Calculated properties

We ran DFT-LDA on a substitutional manganese impurity at the lead site in galena (PbS) (sublattice concentration 1/16) and found that its total spin magnetic moment of the cell is 5 μ_B and its max. atomic spin moment m_s is 4.495 μ_B.
We ran r2SCAN+D3(BJ)-ATM on a neutral vacant nitrogen site (site 1 of 5) in InGa5N5As (#8) (36-atom simulation cell, with respect to the elemental phases) and found that its defect formation energy is 2.02 eV.